clean Ru(0001) surface versus an a-SiO2 surface with 4.1 OH groups per nm², initial uptake of MoCl5 after the inhibitor (dimethylamino)trimethylsilane (100 Pa; a layer with a one-molecule gap in each cell wherever it stays), p_precursor = 10 Pa by transition-state theory on rev-vdW-DF2//r²SCAN+rVV10 (no better than guessing on published processes) (remark: this method missed its lab check on sticking probabilities; first steps on ideal surfaces, not a film's selectivity; one patch of a glass that a learned potential made; the slab has a lower form; this approach missed its lab check on selectivity; uptake on Ru(0001) may be too high) → log10 of the Ru(0001)/SiO2 uptake rate ratio at 250 °C 8.4